Simulation summary

Within r²SCAN, LaV3O9 (C2221) is found to have a mean Bader basin volume (La) of 18.8 Å³, a mean Bader basin volume (V) of 7.7 Å³ and a mean Bader basin volume (O) of 17.9 Å³. Within r²SCAN, Ca5Au2Zn (I4/mcm) is found to have a mean Bader basin volume (Ca) of 17.6 Å³, a mean Bader basin volume (Au) of 41.4 Å³ and a mean Bader basin volume (Zn) of 57.2 Å³. Within r²SCAN+rVV10, C12H10CdCl2N2O6 (P21/c, #14) is found to have a mean Bader basin volume (N) of 14.8 Å³, a mean Bader basin volume (H) of 4.1 Å³, a mean Bader basin volume (Cd) of 15.0 Å³, a mean Bader basin volume (C) of 9.1 Å³, a mean Bader basin volume (O) of 17.1 Å³ and a mean Bader basin volume (Cl) of 29.3 Å³. Within r²SCAN+rVV10, C2H2KN5O2 (P21/c, #14) is found to have a mean Bader basin volume (K) of 20.0 Å³, a mean Bader basin volume (C) of 8.5 Å³, a mean Bader basin volume (O) of 16.2 Å³, a mean Bader basin volume (N) of 12.4 Å³ and a mean Bader basin volume (H) of 4.8 Å³. Within r²SCAN, Sc3Te (Pnma) is found to have a mean Bader basin volume (Sc) of 20.0 Å³ and a mean Bader basin volume (Te) of 37.0 Å³. La3Pd2Sb4 (C2/m, #12) was studied in r²SCAN+rVV10, where its mean Bader basin volume (La) equals 23.8 Å³, its mean Bader basin volume (Pd) equals 20.7 Å³ and its mean Bader basin volume (Sb) equals 32.0 Å³. Within r²SCAN, YVFe10Co (Imm2, #44) is found to have a mean Bader basin volume (Y) of 14.2 Å³, a mean Bader basin volume (V) of 11.3 Å³, a mean Bader basin volume (Fe) of 13.3 Å³ and a mean Bader basin volume (Co) of 13.7 Å³. LaVSe3 (Pnma) was studied in r²SCAN, where its mean Bader basin volume (La) equals 21.0 Å³, its mean Bader basin volume (V) equals 10.8 Å³ and its mean Bader basin volume (Se) equals 27.4 Å³.